carbon in Fd-3m, Rh at a substitutional site, BTE-RTA, T = 300 K, q = +1, n_def = 1e20 cm⁻³, carrier-phonon scattering not included
functional: r²SCAN + T-matrix and Boltzmann transport
remark: this method missed its lab check on dopants that give free carriers
50% accumulation frequency of the lattice thermal conductivity: 13 THz
phonon mean free path ℓ at which the normalised accumulated κ is 50%: 160 nm